Q: What does r2SCAN+rVV10 give for antipolar orthorhombic (Pbca) ZrO2 with Sr on 6.25% of the cation sites and Nb on 12.5% of the cation sites (stress-free, one quasi-random Zr26Nb4Sr2O64 cell)?
A: The average effective coordination number of Nb is 6.3, the mean bond length around Nb is 2.041 Å, the average effective coordination number of Zr is 6.7, the mean bond length around Zr is 2.148 Å, the average effective coordination number of Sr is 6.8 and the mean bond length around Sr is 2.396 Å.